Simulation summary

compound	system	method	intrinsic atomic orbital charge on Sr [e]	intrinsic atomic orbital charge on the Cl ligand [e]	mean intrinsic atomic orbital charge per water ligand [e]	intrinsic atomic orbital charge on the most positive H [e]
[SrCl(H2O)7]⁺ in aqueous solution	square antiprismatic, singlet	ωB97M-V/SMD//B3LYP-D4 with no outer waters	1.77	-0.86	0.01	0.425